Within r²SCAN, Pd8PtTe6 (Cm) (close pair) is found to have a density of states within about 0.4 eV of the Fermi energy of 0.530 states/eV per atom and an E_int of the pair (< 0 for attraction) of 0.111 eV.
Within r²SCAN, an In-for-Si substitution (site 3 of 4) in HfSi2C3 (P3m1, no. 156) (1-in-16 replacement) is found to have a unit-cell parameter a of 3.250 Å, a c of 16.24 Å, a mean distance between the dopant and its 4 nearest neighbours of 2.184 Å and a change in average atomic volume of 2.060 %.
Within PET-MAD-S 1.6 (machine-learned potential), a Sn-for-Al substitution in Ti3AlC (R-3m, no. 166) (1-in-7 replacement) is found to have a ΔE_sub of -0.3 eV.
Within PET-MAD-S 1.6 (machine-learned potential), Sr3AsBi (Pmmn) is found to have a min. optical phonon freq. at Γ (imag. as negative) of 25.61 cm^-1.